Calculated properties

Formula & Space group & Method & Remark & Formation energy per atom [eV/atom] \\
\hline
NbAsP & C2/m & PBEsol & - & -0.67 \\
InGa2AlSb4 & R3m & vdW-DF3-opt1 & - & -0.12 \\
o-MAX AlMo$_2$TiC$_2$ & - & r2SCAN & - & -0.56 \\
Ga$_2$InP$_3$ & Imm2 & PBEsol & - & -0.32 \\
IrTi$_5$ & P4/mmm & BEEF-vdW & - & -0.31 \\
Li$_2$KSb & R3m & PET-OMat-S (machine-learned potential) & - & -0.55 \\
NbS$_2$IBr & P$\bar{1}$ & r2SCAN+SOC & doubtful: it includes the strain energy of another functional's geometry & -0.99 \\
Zn$_3$CdS$_2$Te$_2$ & R3m & r2SCAN & - & -0.65 \\
YScGe2 & Amm2 & MACE-MPA-0 (machine-learned potential) & - & -0.84 \\
Ba$_2$SeTe & P4/mmm & PET-MAD-S 1.6 (machine-learned potential) & - & -2.26 \\
ZnIrNb & P$\bar{6}$m2 & PBEsol & - & -0.35 \\
AgCuAl2Se4 & I-42m & r2SCAN & - & -0.72 \\
V$_2$TiScP$_2$ & I4mm & PBEsol & - & -1.14 \\
InBSb$_2$ & R3m & LDA & doubtful: it includes the strain energy of another functional's geometry & 0.37 \\
Zn$_3$Hg$_2$S$_5$ & R3m & LDA & - & -0.56 \\
InSrBaAsO$_6$ & F$\bar{4}$3m & PBEsol & - & -2.13 \\